DFT results

## C-doped (10-13)[1-210] symmetric tilt grain boundary in hcp Ru, interstitially segregated, 2.25 solute atoms per square nanometre
r²SCAN results
shortest carbon-ruthenium distance: 2.10 Å
Bader-analysis charge state of the carbon solute (negative = electrons gained): -0.88 e
change in grain boundary normal expansion with respect to the clean boundary: 0.07 Å